Simulation summary

Mo2TeSeS2 in P3m1 was studied in r2SCAN+rVV10, where its vibrational free energy at 50 K equals 43 meV per atom, its vibrational free energy at 100 K equals 41 meV per atom, its vibrational free energy at 200 K equals 27 meV per atom, its vibrational free energy at 298 K equals 4 meV per atom, its vibrational free energy at 600 K equals -107 meV per atom and its vibrational free energy at 1000 K equals -313 meV per atom.